Calculated properties

r2SCAN+D3(BJ) run on Al2TeS4 (C2/m, monoclinic), under +4.5% shear between [010] and [100] finished: conduction-band effective mass = 0.44 m_e
DFT (r2SCAN) run on SrAg2GeS3Se (P2_1, monoclinic) finished: conduction-band effective mass = 0.25 m_e
DFT (r2SCAN) run on BaNiF6 (R-3m, rhombohedral), +4.5% equibiaxial strain in (0001) (remark: doubtful) finished: conduction-band effective mass = 2.39 m_e
DFT (r2SCAN) run on Cd2HgZnSeTe3 (Pmm2, orthorhombic) finished: conduction-band effective mass = 0.07 m_e